Simulation summary

| compound | space group | system | method | E_vac − E_VBM [eV] |
|---|---|---|---|---|
| KVP2S7 | C2, monoclinic | (001) surface plane, terminated by half a plane of K over S, from the bulk band edges | DFT (r2SCAN) | 4.74 |
| Sb2AsSe2 | C2/m, monoclinic | (10-1) surface plane, terminated by Sb over Se and As, from the bulk band edges | r2SCAN+rVV10 | 4.16 |
| ordered Ga0.25Al1.75O3 | R-3, rhombohedral | (0001) surface plane, terminated by GaAl3 over 12 O, from the bulk band edges | hybrid DFT (HSE06) | 7.50 |
| Zn3TeSe2 | Cc, monoclinic | (33-1) surface plane, terminated by Zn over Zn2TeSe2, from the bulk band edges | hybrid DFT (HSE06) | 5.95 |
| Mg3Nb6O11 | P-3m1, trigonal | (10-10) surface plane, terminated by half a plane of O over MgO, from the bulk band edges | hybrid DFT (HSE06) | 4.31 |
| inverse spinel copper(II) gallate | Imma, orthorhombic | (100) surface plane, terminated by half a plane of CuO2 over Ga2O2, from the bulk band edges | DFT (r2SCAN) | 6.18 |
| CoSO4 | Pnma | (110) surface, ending in O over O, from the bulk band edges | r2SCAN+U | 8.23 |
| Ca2BiO2(AsO4) | Cmc2_1, orthorhombic | (110) surface plane, terminated by O over CaO, from the bulk band edges | hybrid DFT (HSE06) | 6.07 |
| bismuth niobate (BiNbO4) | Cmc2_1, orthorhombic | (110) surface plane, terminated by O over Bi, O and O, from the bulk band edges | DFT (r2SCAN) | 6.54 |
| ordered Ba0.5Ca0.5O2 | P-1, triclinic | (110) surface plane, terminated by O over O and BaCa, from the bulk band edges | DFT (r2SCAN) | 3.84 |
| Ni3Se4O10Cl2 | C2/m, monoclinic | (010) surface plane, terminated by 3 O over Ni, from the bulk band edges | hybrid DFT (HSE06) | 7.40 |
| ordered ZnSiSb0.5As1.5 | C2, monoclinic | (001) surface plane, terminated by half a plane of Sb over Zn, from the bulk band edges | DFT (r2SCAN) | 4.67 |
| Bi2Ge2O7 | C2/m, monoclinic | (110) surface plane, terminated by O over O and Bi, from the bulk band edges | DFT (r2SCAN) | 6.44 |
| SrAu2O4 | I4_1/a, tetragonal | (121) surface plane, terminated by half a plane of Au over O, from the bulk band edges | hybrid DFT (HSE06) | 6.85 |
| ordered ZnSnSb0.5As1.5 | C2, monoclinic | (100) surface plane, terminated by half a plane of SbAs over ZnSn, from the bulk band edges | hybrid DFT (HSE06) | 4.99 |
| Ru2Ge3 | Pbcn | (100) surface, ending in half a plane of Ge over Ge and Ru, from the bulk band edges | DFT (r2SCAN) | 4.59 |
| Bi2Cu2O2TeSe | P4mm | (102) surface, ending in Cu over O and Se, from the bulk band edges | DFT (r2SCAN) | 4.35 |
| Sr2ZnHfS5 | Cmc2_1, orthorhombic | (010) surface plane, terminated by half a plane of S over Zn, S, Sr, Sr, S, S and Hf, from the bulk band edges | hybrid DFT (HSE06) | 6.86 |
| β-magnesium sulfate | - | (110) surface plane, terminated by O over O, from the bulk band edges | DFT (r2SCAN) | 8.64 |
| AgBS2 | C2/c, monoclinic | (11-1) surface plane, terminated by S over B, from the bulk band edges | r2SCAN+rVV10 | 5.61 |
| Y2ZnS4 | Pnma, orthorhombic | (121) surface plane, terminated by S over 2 S, from the bulk band edges | hybrid DFT (HSE06) | 6.81 |
| Mg3MoN4 | Pmn2_1, orthorhombic | (110) surface plane, terminated by Mg over N and Mg, from the bulk band edges | hybrid DFT (HSE06) | 5.32 |
| silver bismuth sulfide (AgBiS2) | R-3m, rhombohedral | (0001) surface plane, terminated by half a plane of Ag over S, from the bulk band edges | hybrid DFT (HSE06) | 4.79 |
| NaYTiO4 | Pbcm | (011) surface, ending in 2 O over Na2Y2Ti2O4, from the bulk band edges | DFT (r2SCAN) | 5.31 |